Simulation summary

Task: estimate the r2SCAN+rVV10 result for MoF6 adsorbed on a full inhibitor layer of (dimethylamino)trimethylsilane (bound by SiMe3(NMe2) → SiC5H14N* + ½ H2; 2.0 per nm²) on bare Mo(110) surface (lateral cell area: 1.54 nm²).
Answer: shortest adsorbate–surface F–Mo distance (F of the adsorbate, Mo of the surface) 2.09 Å, height of the precursor's Mo relative to the undisturbed layer's topmost non-H atom -0.6 Å and net charge of the adsorbed molecule by Bader charge analysis -1.55 e